Crystal  System  Theory  Remark  Result
Al(N(CH3)2)2* + CuI* → Al(N(CH3)2)2I* + Cu* on Al/Cu-terminated η2-CuAl(001), axes b < c < a  -  harmonic transition-state theory on optB88-vdW//rev-vdW-DF2  the same calculation in rev-vdW-DF2 missed its lab check on barriers  200 °C forward rate constant per site at unit coverages, log10(k/s⁻¹) 4.2; 300 °C forward rate constant per site at unit coverages, log10(k/s⁻¹) 5.6; 400 °C forward rate constant per site at unit coverages, log10(k/s⁻¹) 6.6; log10 of the backward rate constant in site⁻¹ s⁻¹ at 300 °C and unit coverages 7.9
reaction Hf(HCl)(NH2)Cp2Cl* → Hf(NH2)Cp2Cl* + HCl* on Hf/N-terminated HfN(100)  -  harmonic transition-state theory on r2SCAN+rVV10//rev-vdW-DF2  the same calculation in rev-vdW-DF2 missed its lab check on barriers; an adsorbate's ring lies on the surface, and has nearly left its metal; only an estimate, as no saddle converged; a reactant or product has no intact minimum; further bonds break past the saddle  log10 of the rate constant of the forward reaction in s⁻¹ at 200 °C 11.4; log10 of the rate constant of the forward reaction in s⁻¹ at 300 °C 11.5; log10 of the rate constant of the forward reaction in s⁻¹ at 400 °C 11.6
the reaction cyclo[CH2CH2CH2CH2CH]* → cyclo[CH2CH2CH2CHCH]* + H* on Al-terminated NiAl(100)  -  harmonic transition-state theory on RPBE//rev-vdW-DF2  -  log10 of the rate constant of the forward reaction in s⁻¹ at 200 °C 3.6; log10 of the rate constant of the forward reaction in s⁻¹ at 300 °C 5.3; log10 of the rate constant of the forward reaction in s⁻¹ at 400 °C 6.5; log10 of the backward rate constant in site⁻¹ s⁻¹ at 300 °C and unit coverages 2.3
reaction MoCl5* → MoCl4* + Cl* on Si-terminated tetragonal MoSi2(112) precovered with 6.5 CH3 per nm²  in-plane cell area 1.24 nm²  harmonic transition-state theory on RPBE//rev-vdW-DF2  the surface itself rearranges; includes a transfer of charge that depends on the cell, and is probably overstated; it may split as it lands; the layer has a lower arrangement that the search missed; may include a further rebuilding of the surface; may be too fast, as any rise to the separated fragments isn't counted  log10 of the rate constant of the forward reaction in s⁻¹ at 200 °C 4.9; log10 of the rate constant of the forward reaction in s⁻¹ at 300 °C 6.3; log10 of the rate constant of the forward reaction in s⁻¹ at 400 °C 7.2
chlorine transfer to the surface (CoCl2* → CoCl* + Cl*) on Si-terminated CoSi2(111) with an initial Si adatom density of 16.1 nm⁻²  in-plane cell area 1.12 nm²  harmonic transition-state theory on rev-vdW-DF2  this method missed its lab check on clean surfaces' barriers; it may split as it lands  log10 of the rate constant of the forward reaction in s⁻¹ at 200 °C 4.6; log10 of the rate constant of the forward reaction in s⁻¹ at 300 °C 6.0; log10 of the rate constant of the forward reaction in s⁻¹ at 400 °C 7.0
the reaction C2* → 2 C* on Al/Co-terminated CoAl(110) precovered with 6.6 AlCl per nm²  0.91 nm² cell  harmonic transition-state theory on rev-vdW-DF2  this method missed its lab check on clean surfaces' barriers  log10 of the rate constant of the forward reaction in s⁻¹ at 200 °C -10.7; log10 of the rate constant of the forward reaction in s⁻¹ at 300 °C -6.6; log10 of the rate constant of the forward reaction in s⁻¹ at 400 °C -3.7; log10 of the backward rate constant in site⁻¹ s⁻¹ at 300 °C and unit coverages -7.0
reaction Cu(hfac)(cod)* → Cu(CF3C(O)CC(CF3)O)(cod)* + H* on Al-terminated θ-CuAl2(001) precovered with 3.8 C2H5 per nm²  1.83 nm² cell, cod: 1,5-cyclooctadiene, hfac: hexafluoroacetylacetonate  harmonic transition-state theory on optB88-vdW//rev-vdW-DF2  the same calculation in rev-vdW-DF2 missed its lab check on clean surfaces' barriers; the layer rearranges into a higher form than its reference, and a lower one may exist; an adsorbed state may be short-lived; it may split as it lands; the surface itself rearranges; may be too fast, as any rise to the separated fragments isn't counted  log10 of the rate constant of the forward reaction in s⁻¹ at 200 °C -10.8; log10 of the rate constant of the forward reaction in s⁻¹ at 300 °C -6.6; log10 of the rate constant of the forward reaction in s⁻¹ at 400 °C -3.6
the reaction Al(dmap)I2* → AlI2* + dmap* on Al-terminated Ni2Al3(10-11)  dmap: 1-dimethylamino-2-propoxide  harmonic transition-state theory on optB88-vdW//rev-vdW-DF2  the same calculation in rev-vdW-DF2 missed its lab check on barriers; the barrier may be far too high, as the path may not begin at the reactant's lowest pose; DFT didn't follow the whole path; further bonds break past the saddle  log10 of the rate constant of the forward reaction in s⁻¹ at 200 °C 6.3; log10 of the rate constant of the forward reaction in s⁻¹ at 300 °C 7.6; log10 of the rate constant of the forward reaction in s⁻¹ at 400 °C 8.5; log10 of the backward rate constant in site⁻¹ s⁻¹ at 300 °C and unit coverages 4.3; log10 of the reactive sticking coefficient at 300 °C 0.0